monoclinic Zn2Y2Cu2As3P (Cm)
functional: r2SCANh+SOC
cell volume per atom: 19.0 A^3/atom